With DFT-r2SCAN, we obtain for LiTaO2 (P63/mmc) a high-frequency dielectric constant of 7.37, a minimum optical phonon frequency at q = 0 of 54 cm⁻¹ and a top of the phonon spectrum at Γ with the LO–TO correction applied of 720 cm⁻¹.
With DFT-r2SCAN, we obtain for ThNI (thorium nitride iodide) (P4/nmm) a high-frequency dielectric constant of 5.70.
With DFT-r2SCAN, we obtain for KSrSb (P4/nmm) a high-frequency dielectric constant of 7.19, a minimum optical phonon frequency at q = 0 of 55 cm⁻¹, a top of the phonon spectrum at Γ with the LO–TO correction applied of 163 cm⁻¹ and an average frequency ω_avg of the polar lattice vibrations of 84 cm⁻¹.
With DFT-r2SCAN, we obtain for Na5TaO5 (C2/c) a high-frequency dielectric constant of 2.76, a minimum optical phonon frequency at q = 0 of 82 cm⁻¹ and a top of the phonon spectrum at Γ with the LO–TO correction applied of 765 cm⁻¹.